First-principles data

At the r2SCAN+rVV10 level, a top In atom (originally bonded to 3 O and 3 F) carrying 2 CH3COO (the surface has 2 F fewer) on fluorinated In<sub>2</sub>O<sub>3</sub>(111) surface of the bixbyite phase at a F coverage of 3.4 nm⁻² (surface area of 1.78 nm² per cell) (remark: a state may be metastable) shows a QTAIM charge of the In atom of 1.99 e, a total ligand charge from Bader analysis of -1.37 e, an outward displacement of the In atom of -0.06 Å, a shortest In–surface bond length of 2.09 Å and a remaining back-bond count of the In atom to the surface of 4.

At the r2SCAN+rVV10 level, indium at the aluminum position in Al<sub>2</sub>AsSb (space group P-4m2, No. 115) (atomically ordered alloy) shows an indium Bader net charge at a total defect charge of 0 of 0.68 e.